First-principles data

formula; functional; remark; thermochemical threshold energy at 0 K [eV]
gas-phase ion-pair formation e⁻ + AlMe(OtBu) → AlMe⁺ + OtBu⁻ + e⁻; ωB97M-V//ωB97X-D3(BJ); not checked against measurements; 9.24